First-principles data

At the ωB97M-V/SMD//B3LYP-D4 level, the transition state in the aqueous cleavage of the Ge-H bond of GeH(GeH3)2-H (a cluster model of germanium) by HF (3 further explicit waters, etchant at 1 mol/L, direct path with no adduct; at this point: Ge-F forms, Ge-H breaks and 4 H transfers) shows a Ge-H WBO (bond to leaving group) of 0.46, an IAO-derived charge of the germanium center of 0.39 e, an IAO charge on the leaving H of -0.23 e and a Wiberg bond index of the forming Ge–F bond of 0.28. At the ωB97M-V/SMD//B3LYP-D4 level, the second transition state in the aqueous oxidation of the Ge-H bond of Ge(OH)3-H by H2O2 (3 further explicit waters, etchant at 1 mol/L, multistep oxidation; at this point: H-O forms, Ge-H breaks and O-O breaks) (remark: probably too high, as this functional overestimates saddles with a long O-O bond) shows a Ge-H WBO (bond to leaving group) of 0.61, an IAO-derived charge of the germanium center of 1.53 e and an IAO charge on the leaving H of -0.06 e. According to ωB97M-V/SMD//B3LYP-D4, the intermediate in the aqueous cleavage of the Ge-H bond of Ge(SiH3)F2-H (a cluster model of SiGe) by water (3 further explicit waters, in pure water, associative path; at this point: adduct) has a Ge-H WBO (bond to leaving group) of 0.90, an IAO-derived charge of the germanium center of 1.09 e, an IAO charge on the leaving H of -0.12 e and a Ge-O Wiberg bond order (new bond) of 0.65. According to ωB97M-V/SMD//B3LYP-D4, the first transition state in the aqueous cleavage of the Ge-H bond of Ge(GeH3)2(OH)-H (a cluster model of germanium) by OH⁻ (3 further explicit waters, etchant at 1 mol/L, associative path; at this point: Ge-O forms and H transfer) has a Ge-H WBO (bond to leaving group) of 0.94, an IAO-derived charge of the germanium center of 0.57 e, an IAO charge on the leaving H of -0.09 e and a Wiberg bond index of the forming Ge–O bond of 0.12. According to ωB97M-V/SMD//B3LYP-D4, the transition state in the aqueous oxidation of the Ge-H bond of GeH2(GeH3)-H (a cluster model of germanium) by HO2⁻ (3 further explicit waters, etchant at 1 mol/L, one-step oxidation; at this point: Ge-O forms, H-O forms, Ge-H breaks and O-O breaks) (remark: probably too high, as this functional overestimates saddles with a long O-O bond) has a Ge-H WBO (bond to leaving group) of 0.60, an IAO-derived charge of the germanium center of 0.28 e, an IAO charge on the leaving H of 0.08 e and a Wiberg bond index of the forming Ge–O bond of 0.19. At the ωB97M-V/SMD//B3LYP-D4 level, the second transition state in the aqueous cleavage of the Ge-H bond of Ge(GeH3)(OH)2-H (a cluster model of germanium) by HF2⁻ (3 further explicit waters, etchant at 1 mol/L, associative path; at this point: Ge-H breaks and H transfer) shows a Ge-H WBO (bond to leaving group) of 0.31, an IAO-derived charge of the germanium center of 1.28 e and an IAO charge on the leaving H of -0.28 e. At the ωB97M-V/SMD//B3LYP-D4 level, the intermediate in the aqueous cleavage of the Ge-H bond of GeH(SiH3)(OH)-H (a cluster model of SiGe) by HF (3 further explicit waters, etchant at 1 mol/L, associative path; at this point: adduct) shows a Ge-H WBO (bond to leaving group) of 0.94, an IAO-derived charge of the germanium center of 0.67 e, an IAO charge on the leaving H of -0.09 e and a Ge-F Wiberg bond order (new bond) of 0.46. At the ωB97M-V/SMD//B3LYP-D4 level, the first transition state in the aqueous cleavage of the Ge-H bond of Ge(SiH3)2F-H (a cluster model of SiGe) by HF (3 further explicit waters, etchant at 1 mol/L, associative path; at this point: Ge-F forms and H transfer) shows a Ge-H WBO (bond to leaving group) of 0.94, an IAO-derived charge of the germanium center of 0.55 e, an IAO charge on the leaving H of -0.09 e and a Wiberg bond index of the forming Ge–F bond of 0.18. At the ωB97M-V/SMD//B3LYP-D4 level, the transition state in the aqueous cleavage of the Ge-H bond of GeH(GeH3)2-H (a cluster model of germanium) by HF with HCl (3 further explicit waters, etchant at 1 mol/L, its parts already together, direct path with no adduct; at this point: Ge-F forms, Ge-H breaks and 3 H transfers) shows a Ge-H WBO (bond to leaving group) of 0.40, an IAO-derived charge of the germanium center of 0.36 e, an IAO charge on the leaving H of -0.12 e and a Wiberg bond index of the forming Ge–F bond of 0.18. According to ωB97M-V/SMD//B3LYP-D4, the second transition state in the aqueous cleavage of the Ge-H bond of GeH(SiH3)(OH)-H (a cluster model of SiGe) by HF2⁻ (3 further explicit waters, etchant at 1 mol/L, associative path; at this point: Ge-H breaks and H transfer) has a Ge-H WBO (bond to leaving group) of 0.32, an IAO-derived charge of the germanium center of 0.93 e and an IAO charge on the leaving H of -0.26 e. According to ωB97M-V/SMD//B3LYP-D4, the transition state in the aqueous cleavage of the Ge-H bond of GeH(GeH3)2-H (a cluster model of germanium) by water (no further explicit waters, etchant at 1 mol/L, direct path with no adduct; at this point: Ge-O forms, Ge-H breaks and H transfer) has a Ge-H WBO (bond to leaving group) of 0.30, an IAO-derived charge of the germanium center of 0.42 e, an IAO charge on the leaving H of -0.44 e and a Wiberg bond index of the forming Ge–O bond of 0.43. According to ωB97M-V/SMD//B3LYP-D4, the second transition state in the aqueous cleavage of the Ge-H bond of Ge(SiH3)2F-H (a cluster model of SiGe) by OH⁻ (3 further explicit waters, etchant at 1 mol/L, associative path; at this point: Ge-H breaks and 2 H transfers) has a Ge-H WBO (bond to leaving group) of 0.19, an IAO-derived charge of the germanium center of 0.83 e and an IAO charge on the leaving H of -0.29 e. At the ωB97M-V/SMD//B3LYP-D4 level, the second transition state in the aqueous oxidation of the Ge-H bond of GeF3-H by peracetic acid (3 further explicit waters, etchant at 1 mol/L, multistep oxidation; at this point: Ge-O forms) shows a Ge-H WBO (bond to leaving group) of 0.85, an IAO-derived charge of the germanium center of 1.59 e, an IAO charge on the leaving H of -0.11 e and a Wiberg bond index of the forming Ge–O bond of 0.07. At the ωB97M-V/SMD//B3LYP-D4 level, the first intermediate in the aqueous cleavage of the Ge-H bond of GeH(GeH3)(OH)-H (a cluster model of germanium) by F⁻ (3 further explicit waters, etchant at 1 mol/L, associative path; at this point: adduct) shows a Ge-H WBO (bond to leaving group) of 0.92, an IAO-derived charge of the germanium center of 0.73 e, an IAO charge on the leaving H of -0.14 e and a Ge-F Wiberg bond order (new bond) of 0.31. According to ωB97M-V/SMD//B3LYP-D4, the transition state in the aqueous oxidation of the Ge-H bond of Ge(SiH3)3-H (a cluster model of SiGe) by H2O2 (3 further explicit waters, etchant at 1 mol/L, one-step oxidation; at this point: Ge-O forms, H-O forms, Ge-H breaks, O-O breaks and 4 H transfers) (remark: probably too high, as this functional overestimates saddles with a long O-O bond) has a Ge-H WBO (bond to leaving group) of 0.60, an IAO-derived charge of the germanium center of -0.09 e, an IAO charge on the leaving H of 0.07 e and a Wiberg bond index of the forming Ge–O bond of 0.13. According to ωB97M-V/SMD//B3LYP-D4, the intermediate in the aqueous cleavage of the Ge-H bond of Ge(OH)3-H by water (3 further explicit waters, in pure water, associative path; at this point: adduct) has a Ge-H WBO (bond to leaving group) of 0.86, an IAO-derived charge of the germanium center of 1.45 e and an IAO charge on the leaving H of -0.14 e.